1. LaTaN2 in No. 166: r²SCAN density 10.75 g/cm³, cohesive energy 6.76 eV/atom, states at Fermi level 0.36 per eV per atom
2. SrBiO3 in No. 86: HSE calculated least direct gap 2.01 eV
3. Th2CdZnAs2N2 in No. 49: r2SCAN+rVV10 net moment 0.00 μB/atom
4. T′-phase La2CuO4, (105) slab: r2SCAN+U+rVV10 (remark: may be polar) surface energy 1.23 J/m2